Calculated properties

Q: What does RPBE give for Mg substituting for Al at the Σ3 (111)[1-10] symmetric tilt grain boundary in CsCl-type IrAl (one solute atom per 0.62 nm²) (remark: not checked against measurements)?
A: The segregation energy from a substitutional site in bulk IrAl (negative if bound) (most stable site) is -0.16 eV.

Task: estimate the DFT-PBEsol result for titanium substituted for aluminum at the coincidence interface of IrAl(110) and oxygen-terminated alpha-quartz SiO2(0001) (1.27 nm² of interface per solute atom, surface cell ratio 10:6, relative rotation 0°, residual SiO2 strain 1.4% / -0.6%) (remark: not checked against measurements; an idealized interface, with no sites tried inside the SiO2; the partner has distorted).
Answer: segregation energy from a substitutional site in bulk IrAl (negative if bound) (most stable site) -1.04 eV